Computed values

Compound; Symmetry; Method; Remark; Formation energy [eV/atom]
FeGeIr₃Ni₃; No. 99; MACE-MPA-0 (machine-learned potential); not the ground state; -0.07